Simulation summary

crystal; space group; system; functional; result
InAl4AsSb4; R3m; +1.5% uniaxial strain along [11-20], other dimensions held; HSE06; calculated band gap 0.46 eV
ordered Cd0.25Zn0.75O; P-4m2; -; MACE-MPA-0 (machine-learned potential); volume 13.4 Å³/atom